Computed values

BaCuSn (space group P-6m2, hexagonal), substitutional Ni impurity at the Cu site, 1-in-8 replacement / r²SCAN / substitutional energy 0.36 eV
Sb2Se2Te (space group R3m, rhombohedral), substitutional Cl impurity at the Te site, 1-in-7 replacement / HSE06+D3(BJ) / substitutional energy 0.05 eV
C2Ca-III (space group C2/m, monoclinic), substitutional B impurity at the C site (5-fold site), 1-in-16 replacement / r²SCAN / substitutional energy 2.62 eV
FeCo2Ge2 (space group Pmma), Zn substituting for Co (11-fold site), 1 in 12 / GGA-PBEsol (remark: doubtful: it relaxed to a cell whose proportions differ from the given one's by over 8%) / substitutional energy 0.95 eV
S4SbSc6 (space group P21/m, monoclinic), substitutional Bi impurity at the Sb site, 1-in-4 replacement / r²SCAN / substitutional energy 0.70 eV
Al9NbTiW (space group Cm, monoclinic), substitutional Ta impurity at the Nb site, 1-in-5 replacement / r2SCAN+SOC (remark: doubtful: it includes the strain energy of another functional's geometry) / substitutional energy 0.46 eV
BiInRh (space group F-43m, cubic), substitutional Cu impurity at the Rh site, 1-in-8 replacement / r²SCAN (remark: doubtful) / substitutional energy 0.83 eV
CNNb2 (space group Cmc21, orthorhombic), substitutional B impurity at the N site, 1-in-8 replacement / GGA-PBEsol / substitutional energy 3.68 eV
BaP10Si7 (space group P1, triclinic), substitutional Ge impurity at the P site (site 3 of 10), 1-in-20 replacement / HSE06 (remark: doubtful: it includes the strain energy of another functional's geometry) / substitutional energy 1.55 eV
As2In3P (space group P21, monoclinic), substitutional Sn impurity at the In site (site 2 of 3), 1-in-12 replacement / r2SCAN+D3(BJ)-ATM+SOC (remark: doubtful: it includes the strain energy of another functional's geometry) / substitutional energy 1.24 eV
As4In5N (space group Imm2, orthorhombic), substitutional Fe impurity at the In site (next to 2 N), 1-in-15 replacement / r²SCAN / substitutional energy 1.43 eV
YHfZn2 (space group P4/mmm), Li substituting for Zn, 1 in 16 / GAM (remark: doubtful: it includes the strain energy of another functional's geometry) / substitutional energy 1.07 eV
Cd3Hg2MgTe6 (space group C2, monoclinic), substitutional In impurity at the Hg site (site 2 of 2), 1-in-6 replacement / r²SCAN (remark: doubtful) / substitutional energy 0.16 eV
theta-NTa, substitutional Ba impurity at the Ta site, 1-in-18 replacement / r2SCAN+SOC (remark: doubtful: it includes the strain energy of another functional's geometry) / substitutional energy 8.37 eV
MgZn2SSe2 (space group Imm2), As substituting for Se (next to 4 Zn), 1 in 10 / SCAN+rVV10 (remark: doubtful: it includes the strain energy of another functional's geometry) / substitutional energy 2.36 eV
Ir5MgW4 (space group P4/mmm, tetragonal), substitutional Mn impurity at the W site (site 1 of 2), 1-in-16 replacement / r²SCAN / substitutional energy 0.14 eV
RhRuVZn (space group F-43m, cubic), substitutional Mo impurity at the vanadium site, 1-in-8 replacement / HSE06 / substitutional energy 1.88 eV
CdCu2S2Se2Sn (space group C2, monoclinic), substitutional Ga impurity at the Sn site, 1-in-4 replacement / MACE-MPA-0 (machine-learned potential) / substitutional energy -0.59 eV
GaS3Se4Y8 (space group R-3m, rhombohedral), substitutional Cl impurity at the Se site (site 2 of 2), 1-in-8 replacement / r²SCAN / substitutional energy 1.00 eV
Fr2I5Na3 (space group C2/m, monoclinic), substitutional Ca impurity at the Na site (6-fold site), 1-in-9 replacement / r²SCAN (remark: doubtful) / substitutional energy 0.97 eV
modified-fluorite O2Ru, substitutional Ir impurity at the Ru site, 1-in-8 replacement / r2SCAN+SOC (remark: doubtful: it includes the strain energy of another functional's geometry) / substitutional energy 0.52 eV
Cu2LiSbSe4 (space group I-42m, tetragonal), substitutional Sn impurity at the Sb site, 1-in-4 replacement / r²SCAN / substitutional energy -0.78 eV
L12 InNi3, substitutional Pt impurity at the Ni site, 1-in-24 replacement / SevenNet-0 (machine-learned potential) / substitutional energy -0.46 eV
Ag6SbSn (space group P4/mmm, tetragonal), substitutional Mg impurity at the Sn site, 1-in-4 replacement / BEEF-vdW (remark: doubtful: it includes the strain energy of another functional's geometry) / substitutional energy -0.34 eV